HfCuGe (space group I4/mmm); r2SCAN; net magnetic moment: 0.0 μB per atom